Q: What does r2SCAN+D3(BJ) give for an ultrathin sheet of TaRhTe4 (space group Pmn2_1) (2-layer slab)?
A: The work function is 4.56 eV.

Q: What does r2SCAN give for LiAgSnSbAs (space group Pmm2) (remark: doubtful: it includes the strain energy of another functional's geometry)?
A: The energy of mixing from LiAgSnSb2 and LiAgSnAs2 in the P-4m2 structure is 13.08 meV/atom.

Task: estimate the vdW-DF result for a (100)-oriented surface of HfNiSi2 (space group Pmn2_1) (film 7.7 angstroms in thickness).
Answer: work function 3.99 eV

Q: What does r2SCAN+rVV10 give for the (0001) surface of Y2O3 (space group R-3c) (7.6 Å film)?
A: The computed band gap is 3.29 eV.
In experiments on bulk Y2O3 (cubic, Ia-3), the band gap is 5.6 eV.